Simulation summary

We ran optB86b-vdW on a bilayer of GaSe-type Ga2SSe (S-Ga-Ga-Se from the bottom) on GaSe-type Ga2SSe (Se-Ga-Ga-S from the bottom) midway between AbbA BccB and AbbA CaaC stacking (anion positions in capital letters, lowest atomic plane first) (remark: not checked against measurements; sensitive to the choice of valence shells) and found that its stacking energy relative to AbbA BccB is 15.72 meV per unit cell and its interlayer distance between facing atomic planes is 3.210 Å.
When the midpoint structure between the AbbA BccB and AbbA CaaC registries of R-stacked bilayer GaS (ε_biaxial = +4%, registry given bottom first, anions in caps) is calculated with LDA (remark: not checked against measurements), the stacking energy relative to AbbA BccB is 18.07 meV per unit cell and the interlayer distance between facing atomic planes is 3.083 Å.
We ran rev-vdW-DF2 on a bilayer of GaSe-type GaInTe2 (Te-In-Ga-Te from the bottom) on GaSe-type GaInTe2 (Te-Ga-In-Te from the bottom) in AbbA AbbA stacking (sites lettered from the bottom, anions in capitals) (remark: not checked against measurements; sensitive to the choice of valence shells) and found that its stacking energy relative to AbbA BccB is 94.10 meV per unit cell and its interlayer distance between facing atomic planes is 4.105 Å.
When a bilayer of GaSe-type Ga2SeTe (Se-Ga-Ga-Te from the bottom) on GaSe-type Ga2SeTe (Te-Ga-Ga-Se from the bottom) in AbbA AbbA stacking (anion positions in capital letters, lowest atomic plane first) is calculated with LDA (remark: not checked against measurements), the stacking energy relative to AbbA BccB is 73.95 meV per unit cell and the interlayer distance between facing atomic planes is 3.849 Å.
When a parallel bilayer of GaSe-type InTe in AbbA AbbA stacking (anion positions in capital letters, lowest atomic plane first) is calculated with HSE06-D3(BJ) on r2SCAN+rVV10 geometries (remark: not checked against measurements; sensitive to the layer spacing, which this method didn't relax), the stacking energy relative to AbbA BccB is 177.48 meV per unit cell.
When the midpoint structure between the AbbA BccB and AbbA CaaC registries of R-stacked bilayer GaSe (ε_biaxial = -2%, registry given bottom first, anions in caps) is calculated with LDA (remark: not checked against measurements), the stacking energy relative to AbbA BccB is 12.55 meV per unit cell and the interlayer distance between facing atomic planes is 3.274 Å.
When a bilayer of GaSe-type GaInS2 (S-In-Ga-S from the bottom) on GaSe-type GaInS2 (S-Ga-In-S from the bottom) with its upper layer shifted 1/6 of the cell's long diagonal from AbbA AbbA stacking (sites lettered from the bottom, anions in capitals, AbbA BccB is at 1/3) is calculated with r2SCAN+rVV10 (remark: not checked against measurements), the stacking energy relative to AbbA BccB is 42.83 meV per unit cell, the interlayer distance between facing atomic planes is 3.443 Å and the change in electrostatic potential from the bottom vacuum to the top vacuum is 1.3 mV.
We ran HSE06-D3(BJ) on r2SCAN+rVV10 geometries on a bilayer of GaSe-type In2SSe (Se-In-In-S from the bottom) on GaSe-type In2SSe (S-In-In-Se from the bottom) in AbbA AbbA stacking (anion positions in capital letters, lowest atomic plane first) (remark: not checked against measurements; sensitive to the layer spacing, which this method didn't relax) and found that its stacking energy relative to AbbA BccB is 126.95 meV per unit cell.